Simulation summary

LAK on r2SCAN geometries run on amorphous InGaZnO₄ cooled from the melt at 270 K/ps, H atom (neighbours Zn at 1.69 Å (which has 4 O), In at 1.78 Å (4 O); nearest O at 2.60 and 2.62 Å) at an O vacancy holding one H (charge 0; as H on metal; the missing O was bonded to 2 In, 1 Ga and 1 Zn; nearest metals In at 2.1 Å, Zn at 2.2 Å, In at 2.3 Å, Ga at 3.2 Å and Ga at 3.4 Å) (remark: a learned potential made the glass; it may ionize in a larger cell; this form is never the stable one in HSE06) finished: s-orbital spin population in the atom's PAW sphere = 0.014 electrons
r2SCAN run on amorphous phase of In-Ga-Zn-O with 3:2:1 cation stoichiometry, Ga atom (neighbours O at 1.82, 1.86, 1.88 and 1.93 Å; nearest metal In at 3.10 Å; 3.34 Å from the defect) at an O vacancy holding one H (charge 0; as H on metal; the missing O was bonded to 4 In; nearest metals In at 2.1 Å, In at 2.1 Å, In at 2.1 Å, In at 2.6 Å and In at 2.9 Å) (remark: a learned potential made the glass; it may ionize in a larger cell; this form is never the stable one in HSE06) finished: s-orbital spin population in the atom's PAW sphere = 0.002 electrons, spin-up minus spin-down p occupancy of the atom's PAW sphere = 0.000 electrons, on-site d spin population (PAW sphere) = 0.002 electrons
HSE06 on r2SCAN geometries run on amorphous oxide of In and Ga in the atomic ratio 2:1, In atom (neighbours O at 2.07, 2.12, 2.15, 2.24 and 2.36 Å; nearest metal Ga at 2.97 Å; 2.45 Å from the defect) at an O vacancy holding one H (charge 0; as H on metal; the missing O was bonded to 2 In and 2 Ga; nearest metals In at 1.8 Å, Ga at 2.1 Å, In at 2.5 Å, Ga at 2.9 Å and In at 3.0 Å) (remark: a learned potential made the glass; it may ionize in a larger cell; this form is never the stable one in HSE06) finished: s-orbital spin population in the atom's PAW sphere = 0.041 electrons, spin-up minus spin-down p occupancy of the atom's PAW sphere = 0.045 electrons, on-site d spin population (PAW sphere) = 0.013 electrons
r2SCAN run on amorphous oxide of Ga and Zn in the atomic ratio 1:2, H atom (neighbours Zn at 1.65 Å (which has 3 O), Zn at 1.71 Å (3 O); nearest O at 2.91 and 2.96 Å) at an O vacancy holding one H (charge 0; as H on metal; the missing O was bonded to 1 Ga and 2 Zn; nearest metals Zn at 1.7 Å, Ga at 1.9 Å, Zn at 2.3 Å, Zn at 3.2 Å and Zn at 3.4 Å) (remark: a learned potential made the glass; it may ionize in a larger cell; this form is never the stable one in HSE06) finished: s-orbital spin population in the atom's PAW sphere = 0.041 electrons
HSE06 on r2SCAN geometries run on amorphous phase of In-Ga-Zn-O with 3:1:1 cation stoichiometry, O atom (neighbours Ga at 1.84 Å (which has 4 O), Ga at 1.85 Å (3 O), Zn at 1.94 Å (4 O); 5.02 Å from the defect) at an O vacancy holding one H (charge 0; as H on metal; the missing O was bonded to 2 In and 2 Zn; nearest metals Zn at 1.8 Å, In at 2.1 Å, Zn at 2.5 Å, In at 2.5 Å and Zn at 3.7 Å) (remark: a learned potential made the glass; it may ionize in a larger cell; this form is never the stable one in HSE06) finished: s-orbital spin population in the atom's PAW sphere = 0.011 electrons, spin-up minus spin-down p occupancy of the atom's PAW sphere = 0.039 electrons
r2SCAN run on amorphous Ga-Zn oxide (Ga:Zn = 5:1), Zn atom (neighbours O at 1.89, 1.93 and 1.98 Å; H at 1.74 Å; nearest metal Ga at 2.93 Å; 1.74 Å from the defect) at an O vacancy holding one H (charge 0; as H on metal; the missing O was bonded to 2 Ga and 1 Zn; nearest metals Ga at 1.8 Å, Zn at 2.0 Å, Ga at 2.2 Å, Ga at 2.6 Å and Ga at 2.8 Å) (remark: a learned potential made the glass; it may ionize in a larger cell; this form is never the stable one in HSE06) finished: s-orbital spin population in the atom's PAW sphere = 0.011 electrons, spin-up minus spin-down p occupancy of the atom's PAW sphere = 0.017 electrons, on-site d spin population (PAW sphere) = 0.007 electrons
LAK on r2SCAN geometries run on amorphous phase of In-Ga-Zn-O with 5:1:6 cation stoichiometry, In atom (neighbours O at 2.04, 2.05 and 2.31 Å; H at 2.13 Å; nearest metal Zn at 2.97 Å; 2.1 Å from the defect) with the most spin in its sphere at an O vacancy holding one H (charge 0; as H on metal; the missing O was bonded to 1 In, 1 Ga and 1 Zn; nearest metals Ga at 2.0 Å, In at 2.1 Å, Zn at 2.5 Å, Zn at 3.3 Å and Zn at 3.7 Å) (remark: a learned potential made the glass; it may ionize in a larger cell; this form is never the stable one in HSE06) finished: s-orbital spin population in the atom's PAW sphere = 0.170 electrons, spin-up minus spin-down p occupancy of the atom's PAW sphere = 0.108 electrons, on-site d spin population (PAW sphere) = -0.008 electrons
LAK on r2SCAN geometries run on amorphous phase of In-Ga-Zn-O with 1:2:1 cation stoichiometry, H atom (neighbours In at 1.79 Å (which has 5 O), Ga at 2.02 Å (5 O), Zn at 2.04 Å (4 O); nearest O at 2.37 and 2.41 Å) at an O vacancy with one H 3.8 Å away (charge 0; as H on metal; the missing O was bonded to 1 In and 2 Ga; the metals nearest to the vacant site are In at 1.5 Å, Ga at 1.8 Å, Zn at 2.3 Å, Ga at 2.8 Å and Zn at 3.7 Å) (remark: a learned potential made the glass; this form is never the stable one in HSE06) finished: s-orbital spin population in the atom's PAW sphere = 0.005 electrons
LAK on r2SCAN geometries run on amorphous phase of In-Ga-Zn-O with 2:1:1 cation stoichiometry, Ga atom (neighbours O at 1.79, 1.82 and 1.84 Å; H at 1.73 Å; nearest metal Zn at 3.15 Å; 1.73 Å from the defect) at an O vacancy holding one H (charge 0; as H on metal; the missing O was bonded to 2 In and 1 Ga; nearest metals In at 1.7 Å, Ga at 2.0 Å, In at 2.2 Å, Zn at 3.8 Å and In at 3.9 Å) (remark: a learned potential made the glass; it may ionize in a larger cell; this form is never the stable one in HSE06) finished: s-orbital spin population in the atom's PAW sphere = 0.009 electrons, spin-up minus spin-down p occupancy of the atom's PAW sphere = 0.026 electrons, on-site d spin population (PAW sphere) = 0.006 electrons
HSE06 on r2SCAN geometries run on amorphous phase of In-Ga-Zn-O with 4:2:3 cation stoichiometry, O atom (neighbours In at 2.06 Å (which has 3 O), In at 2.15 Å (6 O), In at 2.18 Å (5 O), In at 2.23 Å (5 O); 4.28 Å from the defect) at an O vacancy holding one H (charge 0; as H on metal; the missing O was bonded to 2 In and 1 Zn; nearest metals Zn at 1.8 Å, In at 1.8 Å, In at 3.3 Å, Ga at 3.5 Å and In at 3.5 Å) (remark: a learned potential made the glass; it may ionize in a larger cell; this form is never the stable one in HSE06) finished: s-orbital spin population in the atom's PAW sphere = 0.010 electrons, spin-up minus spin-down p occupancy of the atom's PAW sphere = 0.060 electrons
LAK on r2SCAN geometries run on amorphous In-Ga-Zn oxide (In:Ga:Zn = 1:3:6), H atom (neighbours Ga at 1.74 Å (which has 3 O), Zn at 1.81 Å (3 O); nearest O at 2.72 and 2.82 Å) at an O vacancy holding one H (charge 0; as H on metal; the missing O was bonded to 2 Ga and 2 Zn; nearest metals Zn at 2.0 Å, Zn at 2.1 Å, Ga at 2.1 Å, Ga at 2.3 Å and Zn at 3.1 Å) (remark: a learned potential made the glass; this form is never the stable one in HSE06) finished: s-orbital spin population in the atom's PAW sphere = 0.012 electrons
LAK on r2SCAN geometries run on amorphous phase of In-Ga-Zn-O with 1:3:2 cation stoichiometry, O atom (neighbours Ga at 1.86 Å (which has 4 O), Ga at 1.96 Å (5 O), Ga at 1.98 Å (4 O); 5.26 Å from the defect) at an O vacancy (charge +1; the missing O was bonded to 3 Ga; nearest metals Ga at 2.1 Å, Ga at 2.5 Å, Ga at 2.6 Å, Zn at 2.7 Å and Ga at 3.5 Å) (remark: a learned potential made the glass; this form is never the stable one in HSE06) finished: s-orbital spin population in the atom's PAW sphere = 0.010 electrons, spin-up minus spin-down p occupancy of the atom's PAW sphere = 0.098 electrons
r2SCAN run on amorphous oxide of In and Ga in the atomic ratio 1:5, O atom (neighbours Ga at 1.85 Å (which has 5 O), Ga at 1.87 Å (5 O), Ga at 1.88 Å (3 O); 5.05 Å from the defect) at an O vacancy holding one H (charge 0; as H on metal; the missing O was bonded to 3 Ga; nearest metals Ga at 2.1 Å, Ga at 2.3 Å, Ga at 2.5 Å, Ga at 3.2 Å and In at 3.4 Å) (remark: a learned potential made the glass; this form is never the stable one in HSE06) finished: s-orbital spin population in the atom's PAW sphere = 0.003 electrons, spin-up minus spin-down p occupancy of the atom's PAW sphere = 0.051 electrons
LAK on r2SCAN geometries run on amorphous oxide of Ga and Zn in the atomic ratio 1:1, H atom (neighbours Zn at 1.58 Å (which has 3 O), Ga at 1.79 Å (4 O); nearest O at 2.34 and 2.59 Å) at an O vacancy holding one H (charge 0; as H on metal; the missing O was bonded to 1 Ga and 3 Zn; nearest metals Zn at 1.8 Å, Ga at 1.9 Å, Zn at 1.9 Å, Zn at 2.0 Å and Zn at 3.7 Å) (remark: a learned potential made the glass; it may ionize in a larger cell; this form is never the stable one in HSE06) finished: s-orbital spin population in the atom's PAW sphere = 0.023 electrons
LAK on r2SCAN geometries run on amorphous oxide of In and Ga in the atomic ratio 1:2, O atom (neighbours Ga at 1.87 Å (which has 5 O), Ga at 1.87 Å (3 O), Ga at 1.88 Å (4 O); 2.77 Å from the defect) at an O vacancy holding one H (charge 0; as H on metal; the missing O was bonded to 2 In and 2 Ga; nearest metals Ga at 1.8 Å, In at 2.0 Å, In at 2.3 Å, Ga at 2.5 Å and Ga at 3.7 Å) (remark: a learned potential made the glass; it may ionize in a larger cell; this form is never the stable one in HSE06) finished: s-orbital spin population in the atom's PAW sphere = 0.009 electrons, spin-up minus spin-down p occupancy of the atom's PAW sphere = 0.048 electrons